Relaxed structures from a DFT study of Ru(cymene)(chd) adsorbed on Ru(0001) precovered with 7.5 O per nm²

They can include metastable forms and reference structures, such as a clean host or a free molecule. Learned potentials proposed many of the starting structures, and made any amorphous part.

A slab (C16H22O12Ru101, net moment 0.5 μB), relaxed in rev-vdW-DF2 with the first 50 atoms held:
151
Lattice="13.5531 0 0 -6.7765 11.7373 0 0 0 30" pbc="T T F"
Ru 0 1.565 6
Ru 2.711 1.565 6
Ru 5.421 1.565 6
Ru 8.132 1.565 6
Ru 10.842 1.565 6
Ru -1.355 3.912 6
Ru 1.355 3.912 6
Ru 4.066 3.912 6
Ru 6.777 3.912 6
Ru 9.487 3.912 6
Ru -2.711 6.26 6
Ru 0 6.26 6
Ru 2.711 6.26 6
Ru 5.421 6.26 6
Ru 8.132 6.26 6
Ru -4.066 8.607 6
Ru -1.355 8.607 6
Ru 1.355 8.607 6
Ru 4.066 8.607 6
Ru 6.776 8.607 6
Ru -5.421 10.955 6
Ru -2.711 10.955 6
Ru 0 10.955 6
Ru 2.711 10.955 6
Ru 5.421 10.955 6
Ru 1.355 0.782 8.138
Ru 4.066 0.782 8.138
Ru 6.777 0.782 8.138
Ru 9.487 0.782 8.138
Ru 12.198 0.782 8.138
Ru 0 3.13 8.138
Ru 2.711 3.13 8.138
Ru 5.421 3.13 8.138
Ru 8.132 3.13 8.138
Ru 10.843 3.13 8.138
Ru -1.355 5.477 8.138
Ru 1.355 5.477 8.138
Ru 4.066 5.477 8.138
Ru 6.777 5.477 8.138
Ru 9.487 5.477 8.138
Ru -2.711 7.825 8.138
Ru 0 7.825 8.138
Ru 2.711 7.825 8.138
Ru 5.421 7.825 8.138
Ru 8.132 7.825 8.138
Ru -4.066 10.172 8.138
Ru -1.355 10.172 8.138
Ru 1.355 10.172 8.138
Ru 4.066 10.172 8.138
Ru 6.777 10.172 8.138
Ru 5.416 1.547 10.274
Ru 0.02 1.56 10.296
Ru 2.706 1.574 10.255
Ru 8.15 1.578 10.274
Ru 10.832 1.566 10.287
Ru -1.355 3.903 10.291
Ru 1.373 3.919 10.251
Ru 4.051 3.894 10.294
Ru 6.791 3.909 10.273
Ru 9.481 3.905 10.25
Ru 8.125 6.245 10.287
Ru -2.709 6.277 10.3
Ru 0.015 6.261 10.258
Ru 2.695 6.25 10.297
Ru 5.435 6.269 10.257
Ru -4.058 8.599 10.254
Ru -1.344 8.595 10.254
Ru 1.345 8.598 10.302
Ru 4.081 8.614 10.262
Ru 6.766 8.598 10.301
Ru -2.721 10.946 10.313
Ru 5.408 10.947 10.282
Ru -5.42 10.959 10.258
Ru -0.008 10.955 10.283
Ru 2.72 10.954 10.265
Ru 12.191 0.837 12.333
Ru 4.151 0.743 12.396
Ru 6.691 0.734 12.397
Ru 1.326 0.754 12.426
Ru 9.504 0.773 12.434
Ru -0.072 3.067 12.401
Ru 5.396 3.114 12.351
Ru 10.942 3.114 12.405
Ru 2.755 3.158 12.444
Ru 4.022 5.445 12.37
Ru -1.378 5.481 12.371
Ru 6.772 5.516 12.444
Ru 9.527 5.488 12.373
Ru -2.762 7.806 12.428
Ru 0.062 7.837 12.446
Ru 2.662 7.792 12.384
Ru 8.115 7.764 12.384
Ru -4.104 10.146 12.437
Ru 1.315 10.145 12.371
Ru 4.11 10.178 12.448
Ru 6.715 10.171 12.38
Ru -1.345 10.26 12.39
Ru 8.144 3.13 12.475
Ru 1.397 5.493 12.463
Ru 5.462 7.841 12.457
O 2.809 1.527 13.612
O 8.06 1.482 13.63
O 1.275 3.844 13.629
O 6.697 3.91 13.637
O 9.652 3.971 13.643
O 4.016 8.566 13.635
O -1.342 8.702 13.597
O 2.674 10.908 13.624
O -0.06 6.225 13.653
O 5.345 6.237 13.657
O -4.146 8.527 13.68
O -5.54 10.923 13.666
H -2.698 11.017 14.986
H 5.021 4.549 15.323
H 1.845 5.595 15.476
H 6.459 0.05 15.586
H 5.925 2.262 15.583
C 4.411 3.793 15.819
C 4.933 2.478 15.982
H 3.42 6.268 15.959
C -2.872 10.82 16.056
H -3.954 10.905 16.231
C 2.628 5.564 16.25
H -2.563 9.783 16.255
C 3.16 4.167 16.385
C 4.209 1.479 16.69
C -0.561 11.641 16.651
C 4.718 0.068 16.91
H -0.244 10.622 16.916
C 2.429 3.169 17.091
H 6.816 0.616 17.239
H 2.173 5.908 17.191
C 2.957 1.864 17.257
H 1.473 3.428 17.552
H 2.401 1.136 17.851
H 7.039 4.576 17.902
Ru 4.48 3.308 18
H -2.254 11.569 17.974
C 6.369 4.16 18.661
H 5.12 5.996 18.713
H 7.592 2.438 19.039
C 5.278 4.98 19.083
C 6.994 3.161 19.615
C 4.292 4.326 19.887
C 4.527 2.943 20.152
H 3.361 4.83 20.156
H 5.956 1.347 20.264
H 7.708 3.69 20.274
C 5.923 2.431 20.456
H 3.708 2.38 20.611
H 6.126 2.554 21.537

A slab (C16H22O12Ru101, net moment 0.6 μB), relaxed in rev-vdW-DF2 with the first 50 atoms held:
151
Lattice="13.5531 0 0 -6.7765 11.7373 0 0 0 30" pbc="T T F"
Ru 0 1.565 6
Ru 2.711 1.565 6
Ru 5.421 1.565 6
Ru 8.132 1.565 6
Ru 10.842 1.565 6
Ru -1.355 3.912 6
Ru 1.355 3.912 6
Ru 4.066 3.912 6
Ru 6.777 3.912 6
Ru 9.487 3.912 6
Ru -2.711 6.26 6
Ru 0 6.26 6
Ru 2.711 6.26 6
Ru 5.421 6.26 6
Ru 8.132 6.26 6
Ru -4.066 8.607 6
Ru -1.355 8.607 6
Ru 1.355 8.607 6
Ru 4.066 8.607 6
Ru 6.776 8.607 6
Ru -5.421 10.955 6
Ru -2.711 10.955 6
Ru 0 10.955 6
Ru 2.711 10.955 6
Ru 5.421 10.955 6
Ru 1.355 0.782 8.138
Ru 4.066 0.782 8.138
Ru 6.777 0.782 8.138
Ru 9.487 0.782 8.138
Ru 12.198 0.782 8.138
Ru 0 3.13 8.138
Ru 2.711 3.13 8.138
Ru 5.421 3.13 8.138
Ru 8.132 3.13 8.138
Ru 10.843 3.13 8.138
Ru -1.355 5.477 8.138
Ru 1.355 5.477 8.138
Ru 4.066 5.477 8.138
Ru 6.777 5.477 8.138
Ru 9.487 5.477 8.138
Ru -2.711 7.825 8.138
Ru 0 7.825 8.138
Ru 2.711 7.825 8.138
Ru 5.421 7.825 8.138
Ru 8.132 7.825 8.138
Ru -4.066 10.172 8.138
Ru -1.355 10.172 8.138
Ru 1.355 10.172 8.138
Ru 4.066 10.172 8.138
Ru 6.777 10.172 8.138
Ru 9.48 3.906 10.249
Ru 5.416 1.548 10.279
Ru 0.021 1.56 10.29
Ru 2.707 1.575 10.256
Ru 8.148 1.579 10.273
Ru 10.831 1.567 10.282
Ru -1.356 3.904 10.286
Ru 1.374 3.921 10.251
Ru 4.052 3.895 10.3
Ru 6.789 3.909 10.276
Ru 2.696 6.249 10.302
Ru 8.125 6.245 10.287
Ru -2.709 6.279 10.299
Ru 0.016 6.261 10.258
Ru 5.434 6.267 10.259
Ru -4.058 8.601 10.254
Ru -1.345 8.595 10.255
Ru 1.345 8.597 10.303
Ru 4.08 8.613 10.261
Ru 6.766 8.596 10.296
Ru -2.721 10.946 10.317
Ru 5.407 10.945 10.276
Ru -5.418 10.958 10.256
Ru -0.009 10.954 10.286
Ru 2.719 10.954 10.262
Ru 12.191 0.835 12.322
Ru 1.324 0.75 12.421
Ru 4.15 0.74 12.403
Ru 6.692 0.732 12.4
Ru 9.509 0.77 12.428
Ru -0.07 3.071 12.391
Ru 5.391 3.111 12.364
Ru 10.941 3.116 12.398
Ru 2.751 3.159 12.445
Ru 4.019 5.444 12.382
Ru -1.379 5.481 12.369
Ru 6.774 5.516 12.445
Ru 9.527 5.487 12.372
Ru -2.764 7.806 12.429
Ru 0.061 7.836 12.447
Ru 2.662 7.795 12.387
Ru 8.114 7.765 12.381
Ru -4.106 10.148 12.447
Ru 1.32 10.146 12.371
Ru 4.108 10.178 12.44
Ru 6.722 10.173 12.367
Ru -1.346 10.261 12.396
Ru 8.144 3.132 12.473
Ru 1.397 5.493 12.475
Ru 5.46 7.844 12.453
O 2.805 1.526 13.61
O 8.068 1.482 13.623
O 1.27 3.841 13.635
O 6.691 3.908 13.633
O 4.02 8.572 13.639
O -1.344 8.701 13.595
O 2.681 10.909 13.635
O 9.655 3.971 13.651
O -0.067 6.224 13.655
O 5.349 6.242 13.65
O -4.149 8.525 13.682
O -5.545 10.926 13.675
H 5.268 11.531 14.877
H -0.848 2.194 15.086
H 6.995 9.337 15.407
H 9.539 2.723 15.572
C 12.371 0.183 15.85
H 8.898 0.265 15.761
H 4.54 9.527 15.944
C -0.806 1.545 15.966
H 6.31 7.809 16.017
C 6.551 8.849 16.287
C 9.437 2.244 16.546
H -0.543 4.151 16.583
C 9.07 0.867 16.655
C 5.281 9.578 16.764
C 5.605 11.041 16.969
H 1.061 3.629 17.119
H 7.313 8.837 17.083
C -0.427 2.094 17.221
C -0.017 3.533 17.324
Ru 11.085 1.134 17.396
H 10.28 3.871 17.678
H 4.378 7.864 17.72
C 9.827 2.878 17.762
C 9.131 0.312 17.965
C 4.691 8.883 17.991
H 2.236 10.965 18.046
C 5.956 11.602 18.231
H -0.212 3.936 18.327
C -0.44 1.229 18.354
H 3.817 9.417 18.387
H 5.434 8.79 18.799
C 9.083 2.601 19.054
H 8.186 3.248 19.092
H 5.916 10.98 19.126
C 8.681 1.114 19.171
H 7.582 1.017 19.269
H -0.197 1.635 19.338
H 9.711 2.9 19.907
H 9.107 0.668 20.083

A slab (C16H22O12Ru101, net moment 0.5 μB), relaxed in rev-vdW-DF2 with the first 50 atoms held:
151
Lattice="13.5531 0 0 -6.7765 11.7373 0 0 0 30" pbc="T T F"
Ru 0 1.565 6
Ru 2.711 1.565 6
Ru 5.421 1.565 6
Ru 8.132 1.565 6
Ru 10.842 1.565 6
Ru -1.355 3.912 6
Ru 1.355 3.912 6
Ru 4.066 3.912 6
Ru 6.777 3.912 6
Ru 9.487 3.912 6
Ru -2.711 6.26 6
Ru 0 6.26 6
Ru 2.711 6.26 6
Ru 5.421 6.26 6
Ru 8.132 6.26 6
Ru -4.066 8.607 6
Ru -1.355 8.607 6
Ru 1.355 8.607 6
Ru 4.066 8.607 6
Ru 6.776 8.607 6
Ru -5.421 10.955 6
Ru -2.711 10.955 6
Ru 0 10.955 6
Ru 2.711 10.955 6
Ru 5.421 10.955 6
Ru 1.355 0.782 8.138
Ru 4.066 0.782 8.138
Ru 6.777 0.782 8.138
Ru 9.487 0.782 8.138
Ru 12.198 0.782 8.138
Ru 0 3.13 8.138
Ru 2.711 3.13 8.138
Ru 5.421 3.13 8.138
Ru 8.132 3.13 8.138
Ru 10.843 3.13 8.138
Ru -1.355 5.477 8.138
Ru 1.355 5.477 8.138
Ru 4.066 5.477 8.138
Ru 6.777 5.477 8.138
Ru 9.487 5.477 8.138
Ru -2.711 7.825 8.138
Ru 0 7.825 8.138
Ru 2.711 7.825 8.138
Ru 5.421 7.825 8.138
Ru 8.132 7.825 8.138
Ru -4.066 10.172 8.138
Ru -1.355 10.172 8.138
Ru 1.355 10.172 8.138
Ru 4.066 10.172 8.138
Ru 6.777 10.172 8.138
Ru 1.37 3.914 10.244
Ru 0.019 1.565 10.296
Ru 2.707 1.575 10.254
Ru 5.42 1.551 10.283
Ru 8.15 1.57 10.262
Ru 10.83 1.554 10.269
Ru -1.341 3.921 10.295
Ru 4.054 3.9 10.296
Ru 6.793 3.916 10.261
Ru 9.475 3.9 10.278
Ru 8.12 6.239 10.289
Ru -2.701 6.269 10.277
Ru 0.008 6.256 10.26
Ru 2.697 6.251 10.295
Ru 5.437 6.265 10.261
Ru -4.055 8.598 10.273
Ru -1.356 8.591 10.276
Ru 1.343 8.598 10.301
Ru 4.078 8.614 10.262
Ru 6.758 8.602 10.297
Ru -2.718 10.948 10.306
Ru 5.408 10.948 10.278
Ru -5.421 10.962 10.258
Ru -0.006 10.954 10.283
Ru 2.72 10.96 10.268
Ru 12.192 0.832 12.327
Ru 10.888 3.1 12.326
Ru 4.152 0.743 12.394
Ru 6.69 0.73 12.394
Ru 1.326 0.763 12.421
Ru 9.524 0.805 12.443
Ru -0.082 3.073 12.407
Ru 5.38 3.11 12.364
Ru 2.754 3.157 12.441
Ru 8.163 3.153 12.445
Ru -1.381 5.439 12.441
Ru 4.015 5.444 12.371
Ru 9.469 5.425 12.372
Ru 1.39 5.489 12.449
Ru 2.661 7.79 12.382
Ru 8.079 7.791 12.381
Ru -4.099 10.146 12.429
Ru 1.314 10.146 12.371
Ru 4.11 10.175 12.449
Ru 6.714 10.175 12.377
Ru -1.341 10.256 12.396
Ru 6.822 5.494 12.454
Ru -2.753 7.827 12.502
Ru 0.068 7.849 12.453
Ru 5.458 7.846 12.453
O 2.809 1.526 13.611
O 8.063 1.528 13.61
O 1.272 3.842 13.629
O 6.73 3.88 13.638
O 5.363 6.221 13.63
O 4.006 8.556 13.639
O -1.289 8.744 13.643
O 2.668 10.924 13.612
O -2.794 6.131 13.676
O 0.021 6.253 13.671
O -4.198 8.576 13.68
O -5.536 10.934 13.655
H -2.796 11.028 14.995
H 5.08 4.536 15.296
H 1.95 5.672 15.429
H 6.381 -0.001 15.567
H 5.922 2.228 15.576
C 4.451 3.801 15.799
H 3.53 6.306 15.949
C 4.936 2.473 15.973
C -2.966 10.841 16.067
C 2.716 5.62 16.221
H -2.682 9.798 16.27
H -4.045 10.954 16.251
C 3.21 4.211 16.363
C -0.63 11.603 16.636
C 4.184 1.495 16.684
C 4.656 0.072 16.909
H -0.339 10.577 16.903
C 2.451 3.237 17.072
H 6.771 0.565 17.213
H 2.247 5.972 17.151
C 2.946 1.92 17.251
H 1.505 3.526 17.534
H 2.369 1.213 17.851
Ru 4.51 3.327 17.982
H 7.325 3.839 17.985
H -2.313 11.584 17.975
H 5.832 5.831 18.364
C 6.516 3.749 18.717
C 5.674 4.889 18.894
H 7.156 1.842 19.462
C 4.49 4.666 19.664
H 3.72 5.437 19.747
C 6.769 2.79 19.865
C 4.312 3.335 20.153
H 7.574 3.2 20.504
H 3.34 3.094 20.593
H 5.233 1.475 20.699
C 5.49 2.545 20.695
H 5.655 2.824 21.754

A slab (C16H22O12Ru101, net moment 0.6 μB), relaxed in rev-vdW-DF2 with the first 50 atoms held:
151
Lattice="13.5531 0 0 -6.7765 11.7373 0 0 0 30" pbc="T T F"
Ru 0 1.565 6
Ru 2.711 1.565 6
Ru 5.421 1.565 6
Ru 8.132 1.565 6
Ru 10.842 1.565 6
Ru -1.355 3.912 6
Ru 1.355 3.912 6
Ru 4.066 3.912 6
Ru 6.777 3.912 6
Ru 9.487 3.912 6
Ru -2.711 6.26 6
Ru 0 6.26 6
Ru 2.711 6.26 6
Ru 5.421 6.26 6
Ru 8.132 6.26 6
Ru -4.066 8.607 6
Ru -1.355 8.607 6
Ru 1.355 8.607 6
Ru 4.066 8.607 6
Ru 6.776 8.607 6
Ru -5.421 10.955 6
Ru -2.711 10.955 6
Ru 0 10.955 6
Ru 2.711 10.955 6
Ru 5.421 10.955 6
Ru 1.355 0.782 8.138
Ru 4.066 0.782 8.138
Ru 6.777 0.782 8.138
Ru 9.487 0.782 8.138
Ru 12.198 0.782 8.138
Ru 0 3.13 8.138
Ru 2.711 3.13 8.138
Ru 5.421 3.13 8.138
Ru 8.132 3.13 8.138
Ru 10.843 3.13 8.138
Ru -1.355 5.477 8.138
Ru 1.355 5.477 8.138
Ru 4.066 5.477 8.138
Ru 6.777 5.477 8.138
Ru 9.487 5.477 8.138
Ru -2.711 7.825 8.138
Ru 0 7.825 8.138
Ru 2.711 7.825 8.138
Ru 5.421 7.825 8.138
Ru 8.132 7.825 8.138
Ru -4.066 10.172 8.138
Ru -1.355 10.172 8.138
Ru 1.355 10.172 8.138
Ru 4.066 10.172 8.138
Ru 6.777 10.172 8.138
Ru 1.372 3.919 10.249
Ru 5.416 1.548 10.279
Ru 0.02 1.561 10.296
Ru 2.707 1.574 10.256
Ru 8.149 1.579 10.276
Ru 10.833 1.567 10.286
Ru -1.356 3.902 10.289
Ru 4.052 3.894 10.297
Ru 6.79 3.908 10.275
Ru 9.48 3.905 10.251
Ru 2.695 6.249 10.296
Ru 8.125 6.246 10.287
Ru -2.711 6.277 10.298
Ru 0.015 6.259 10.254
Ru 5.435 6.268 10.257
Ru -4.058 8.601 10.254
Ru -1.346 8.597 10.252
Ru 1.346 8.598 10.298
Ru 4.082 8.614 10.261
Ru 6.767 8.599 10.301
Ru -2.72 10.947 10.316
Ru 5.409 10.947 10.282
Ru -5.419 10.959 10.259
Ru -0.009 10.955 10.284
Ru 2.721 10.954 10.263
Ru 12.192 0.839 12.332
Ru 4.151 0.741 12.403
Ru 6.693 0.732 12.403
Ru 1.327 0.755 12.425
Ru 9.508 0.775 12.43
Ru -0.071 3.07 12.402
Ru 5.391 3.113 12.361
Ru 10.942 3.114 12.405
Ru 2.754 3.16 12.441
Ru 4.02 5.444 12.373
Ru -1.379 5.48 12.366
Ru 6.775 5.514 12.442
Ru 9.526 5.488 12.374
Ru -2.763 7.804 12.427
Ru 0.056 7.833 12.431
Ru 2.665 7.794 12.38
Ru 8.115 7.764 12.384
Ru -4.101 10.147 12.444
Ru 1.32 10.147 12.366
Ru 4.113 10.175 12.447
Ru 6.717 10.171 12.381
Ru -1.346 10.261 12.393
Ru 8.142 3.131 12.477
Ru 1.396 5.498 12.463
Ru 5.46 7.846 12.455
O 2.811 1.53 13.611
O 8.066 1.481 13.626
O 1.279 3.852 13.633
O 6.688 3.91 13.638
O 9.653 3.972 13.644
O 5.352 6.239 13.646
O 4.015 8.564 13.645
O -1.342 8.698 13.597
O 2.684 10.916 13.622
O -0.07 6.229 13.655
O -4.144 8.525 13.682
O -5.538 10.925 13.665
H 1.054 8.8 14.837
H 3.542 6.251 15.445
H 1.195 5.651 15.501
H 4.907 4.18 15.701
H 3.166 3.817 15.828
C 1.128 9.231 15.839
H 3.267 9.112 15.949
H -1.031 9.184 16.229
C 4.005 4.339 16.311
H 5.783 6.487 16.325
C 3.729 5.846 16.457
C 2.373 9.43 16.493
C 1.204 5.875 16.569
C -0.046 9.434 16.628
H -0.964 5.954 16.685
H 2.77 11.49 16.877
C 4.944 6.573 17.03
C -0.031 6.043 17.247
C 2.449 6.048 17.239
H 4.741 7.643 17.191
H 4.172 3.879 17.299
Ru 1.178 7.898 17.524
C 2.549 10.578 17.464
H 5.267 6.131 17.987
C 0.191 9.801 17.985
H 3.435 10.395 18.092
H 7.677 0.074 18.212
C 1.292 10.784 18.338
C -0.067 6.381 18.63
C 2.416 6.381 18.624
H -2.157 6.906 18.668
H -0.671 9.792 18.66
H 3.348 6.564 19.159
C 1.179 6.552 19.303
C -1.37 6.56 19.352
H 1.541 10.68 19.405
H -1.702 5.603 19.785
H -1.275 7.285 20.171
H 1.179 6.854 20.352
